Simulation summary

r2SCAN gives orthorhombic LiInS2 a polaron-renormalised hole mass of 2.2 m_0. r2SCAN predicts that BiTaO4 (space group #30) has a polaron-renormalised hole mass of 3.6 m_0. r2SCAN predicts that Cu2ScAlO4 (space group #164) has a polaron-renormalised hole mass of 7.0 m_0. r2SCAN+rVV10 and r2SCAN gives BiInSe3 (space group R3m) a polaron-renormalised hole mass of 0.73 m_0.